Computed values

monoclinic ZrO2, defect pair of Nb incorporated on the Zr sublattice and Ge incorporated on the Zr sublattice, charge -1 / r2SCAN / Bader charge of O (one atom 4.3 Å from the defect's centre): -1.32 e / Bader charge of O (one atom 4.7 Å from the defect's centre): -1.30 e / Bader charge of Zr (one atom 4.8 Å from the defect's centre): 2.66 e